## short-circuited Ir(110)/Hf0.5Zr0.5O2(001)/Ir(110) capacitor with a polar Pca2_1 film, 8 cation planes thick, ordered alloy, fcc Ir strained to fit the film, abrupt single-domain model, polarization counted from cubic fluorite, polarized from bottom to top, with one O moved from the film's outermost layer into the electrode at the top interface, one per 79 Å², neutral cell
r2SCAN+rVV10 results
remark: not checked against measurements; an electrode reconstructed; the defect is spread over several sites; an unfinished lab check has two electrodes in the wrong order
reaction energy for oxygen transfer from the film into the electrode: 4.81 eV

## RhAl(110)/Pca2_1-Hf0.5Zr0.5O2(001)/RhAl(110) heterostructure under short-circuit boundary conditions, 8 cation planes thick, ordered alloy, CsCl-type RhAl strained to fit the film, abrupt single-domain model, polarization counted from cubic fluorite, polarized from bottom to top, with one O moved from the film's outermost layer into the electrode at the top interface, one per 79 Å², neutral cell
r2SCAN+rVV10 results
remark: not checked against measurements; an electrode reconstructed; the defect is spread over several sites; an unfinished lab check has two electrodes in the wrong order
reaction energy for oxygen transfer from the film into the electrode: 3.17 eV

## CoAl(110)/Pca2_1-Hf0.5Zr0.5O2(001)/CoAl(110) heterostructure under short-circuit boundary conditions, 8 cation planes thick, ordered alloy, CsCl-type CoAl strained to fit the film, abrupt single-domain model, polarization counted from cubic fluorite, polarized from bottom to top, with one O moved from the film's outermost layer into the electrode at the bottom interface, one per 79 Å², neutral cell
PBEsol on r2SCAN+rVV10 geometries results
remark: not checked against measurements; the electrode is strained by up to 6.9%; an unfinished lab check has two electrodes in the wrong order
reaction energy for oxygen transfer from the film into the electrode: 3.18 eV

## a shorted capacitor of polar (Pca21) Hf0.5Zr0.5O2 (001) between O-ended IrO2(100) electrodes, 8 cation planes thick, ordered alloy, rutile IrO2 strained to fit the film, abrupt single-domain model, polarization counted from cubic fluorite, polarized from bottom to top, with one O moved from the film's outermost layer into the electrode at the bottom interface, one per 79 Å², neutral cell
PBEsol with a finer k-mesh on r2SCAN+rVV10 geometries results
remark: not checked against measurements; the defect is spread over several sites; an unfinished lab check has two electrodes in the wrong order; the film became distorted at an interface
reaction energy for oxygen transfer from the film into the electrode: 5.36 eV

## a shorted capacitor of polar (Pca21) Hf0.5Zr0.5O2 (001) between Rh(110) electrodes, 8 cation planes thick, ordered alloy, fcc Rh strained to fit the film, abrupt single-domain model, polarization counted from cubic fluorite, polarized from bottom to top, with one O moved from the film's outermost layer into the electrode at the top interface, one per 79 Å², neutral cell
PBEsol with a finer k-mesh on r2SCAN+rVV10 geometries results
remark: not checked against measurements; an unfinished lab check has two electrodes in the wrong order
reaction energy for oxygen transfer from the film into the electrode: 3.52 eV